Computed values

r²SCAN+U run on MgCoPdO₃ (space group P2₁/m) finished: magnetic moment per atom = 0.00 μ_B/atom
HSE06 run on tellurium(VI) oxide (space group R3̄c) finished: calculated minimum direct energy gap = 3.05 eV
r²SCAN+D4 run on Sb₂Se₂S (space group R3̄m) finished: magnetic moment per atom = 0.00 μ_B/atom
r2SCAN run on Hf2VAu (space group Pmma) finished: E_f = -0.20 eV atom⁻¹
r2SCAN run on Li₂Fe₃N₃ (space group Cmcm) finished: volume = 9.9 A^3/atom
vdW-DF-cx run on HfGeS₃ (space group Pnma) finished: magnetic moment per atom = 0.00 μ_B/atom
r2SCAN run on Rh2CoIn (space group Fm-3m), (221) surface finished: surface energy per unit area = 1.86 J/m^2
HSE06 run on kaliochalcite (KCu₂H₃S₂O₁₀) finished: calculated E_gap = 4.17 eV